Computed values

r2SCAN+D3(BJ) predicts that a neutral W vacancy (8-fold site) in W6PCl17 (Imm2) (24-atom cell) has a mean outward relaxation of the nearest neighbours around the defect of 0.052 Å and a maximum atomic displacement in the host lattice of 0.616 Å.
hybrid DFT (HSE06) gives the (010) surface plane of monoclinic ordered Tl₂S₀.₅Se₀.₅ (C2/m) (8.7 Å film) an E_vac − E_VBM of 4.09 eV.
rVV10 predicts that a sheet of monoclinic SnPt₂S₂Se₄ (C2/m) (1 layer) has an E_vac − E_VBM of 6.03 eV.
DFT (r2SCAN) predicts that the (001) surface plane of orthorhombic Mn₅Ga₆ (Immm) (11.8 Å film) has a magnetic moment of 1.58 Bohr magnetons per atom.
HLE17 predicts that a (001) film of RbNaCdO2 (about 7 Å thick (on the ordered crystal's own axes)) has an E_vac − E_VBM of 4.57 eV.
DFT (r2SCAN) predicts that a neutral vacant aluminum site in tetragonal La₆YAl (P4/mmm) (32-atom cell) has a density of states within about 0.4 eV of the Fermi energy of 1.407 states/eV per atom.
hybrid DFT (HSE06) predicts that monoclinic thallous carbonate (Tl₂CO₃) (C2/m) has a theoretical widest DOS gap near the Fermi level E_F of 3.808 eV and a theoretical occupied-unoccupied gap of 3.808 eV.
hybrid DFT (HSE06) gives the (112̄0) surface plane of hexagonal Zr₄SnC₂Sb (P6̄m2) (5.1 Å film) (remark: doubtful) a density of states within about 0.2 eV of the Fermi energy of 0.398 states/eV per atom.
r2SCAN+rVV10 gives a neutral scandium self-interstitial in monoclinic Sc₈FeCu₂ (C2/m) (33-atom cell) a density of states within about 0.4 eV of the Fermi energy of 0.739 states/eV per atom.
hybrid DFT (HSE06) predicts that iridium on the silicon site in tetragonal iron disilicide (1 in 16) has a ΔE_sub of 0.62 eV.
hybrid DFT (HSE06) gives Pb substituting for S (site 1 of 3) in Cu2C3S3 (P-1) (1 in 12) (remark: doubtful: it includes the strain energy of another functional's geometry) a ΔE_sub of 1.56 eV.
OFR2 gives hexagonal Ti₂SnN (P6₃/mmc) a density of states within about 0.4 eV of the Fermi energy of 0.652 states/eV per atom.
HSE03 predicts that cadmium on the mercury site in tetragonal CuHg₂GaSe₄ (I4̄2m) (1 in 8) has a theoretical widest DOS gap near the Fermi level E_F of 0.404 eV and a theoretical occupied-unoccupied gap of 0.404 eV.
DFT (PBEsol) gives a neutral Se vacancy in a sheet of HfSeHBr (36-atom cell) (remark: doubtful) an E_vac − E_VBM of 5.07 eV.
hybrid DFT (HSE06) predicts that Sb substituting for Se in Zn4S2SeTe (I-4) (1 in 5) has a ΔE_sub of 2.67 eV.
DFT (r2SCAN) gives the (110) surface plane of CsCl-type CaPd (12.3 Å film) a theoretical band gap E_g of 0.00 eV.
hybrid DFT (HSE06) gives the (100) surface of Ag2SnS2Se (Cmc21) (18.3 Å film) an E_vac − E_VBM of 5.87 eV.
LC-ωPBE gives sulfur on the oxygen site (5-fold site) in orthorhombic potassium niobium oxide (KNbO₃) (Amm2) (8.33% S) (remark: doubtful: the cells may differ in a second way, such as a distortion that only some of them made, so their differences needn't come from the stated change) a theoretical widest DOS gap near the Fermi level E_F of 8.525 eV and a theoretical occupied-unoccupied gap of 8.525 eV.
Stillinger-Weber (force field) gives triclinic Cd₄Hg₄TeS₇ (P1) a volume of 26.0 Å^3/atom.
DFT (r2SCAN) predicts that tetragonal CaMnRuGe₂ (I4̄m2) has a magnetic moment of 0.58 Bohr magnetons per atom.
rev-vdW-DF2 predicts that a neutral vacant indium site (next to 1 Ga and 3 Te) in rhombohedral InGaSeTe (R3m) (32-atom cell) (remark: doubtful: the moment doesn't fit the electron count, so bands are partly filled on this k-mesh) has a total magnetic moment per cell of 0.630 Bohr magnetons and a largest local spin magnetic moment μ_spin of 0.106 Bohr magnetons.
DFT (PBEsol) predicts that the (110) surface plane of tetragonal Ni₃CuAl₂ (P4/mmm) (4.1 Å film) has an electron work function of 4.76 eV.
DFT (r2SCAN) predicts that cubic Hf₃Zn₃N (Fd3̄m) has an a-axis length of 11.94 Å.
DFT (PBEsol) gives orthorhombic Hf₂ScPt₂Ag₃ (Amm2) a density of states within about 0.4 eV of the Fermi energy of 0.537 states/eV per atom, a Hill-averaged shear modulus G_H of 55.32 GPa, a polycrystalline Young's modulus (Hill) of 145.7 GPa, a maximum zone-centre phonon frequency ω_max of the modelled cell of 235.7 cm^-1, a Sc₃Pt₂Ag₃–Hf₃Pt₂Ag₃ mixing energy (P6̄2m endmembers as reference) of -3.726 meV/atom and a Hill-averaged Poisson ratio of 0.317.
DFT (LDA) gives nitrogen on the sulfur site (site 1 of 2) in trigonal Zn₃S₂Se (P3m1) (25% N) (remark: doubtful: the moment doesn't fit the electron count, so bands are partly filled on this k-mesh) a theoretical widest DOS gap near the Fermi level E_F of 0.851 eV and a theoretical occupied-unoccupied gap of 0.000 eV.
r2SCAN+rVV10 predicts that the (001) surface plane of Gd2S3-type yttrium(III) oxide (6.4 Å film) has an E_vac − E_VBM of 7.61 eV.
SevenNet-0 (machine-learned potential) predicts that trigonal Rh₂Co₃Ni (P3m1) (remark: without LO-TO splitting) has a top zone-centre optical mode of 311 cm^-1.
HSEsol predicts that a neutral interstitial nitrogen atom in cubic Sr₃LaFe₄O₁₂ (Im3̄m) (40-atom cell) (remark: doubtful) has a total magnetic moment per cell of 33 Bohr magnetons.
DFT (r2SCAN) predicts that Ga5P2Sb3 (R3m) has an a-axis length of 4.150 Å, a c of 50.91 Å, a ρ of 5.090 g/cm^3, an average distance from each atom to its closest neighbor of 2.476 Å and a shortest interatomic contact of 2.356 Å.
hybrid DFT (HSE06) gives antimony on the silicon site in monoclinic Pt₃Si (1 in 8) a density of states within about 0.4 eV of the Fermi energy of 0.210 states/eV per atom.
PET-MAD-S 1.6 (machine-learned potential) predicts that tetragonal YCu₄Zn₂ (I4/mmm) has a volume of 14.4 Å^3/atom.
r2SCAN+D3(BJ) gives a sheet of trigonal Hf₃S₅Te (P31m) (4 layers) (remark: doubtful) a CBM depth below vacuum of 4.96 eV.